- orthorhombic Ti₆Co₃Al₇ (#25), at a pressure of 10 GPa: DFT (r2SCAN) calculated bandgap 0.00 eV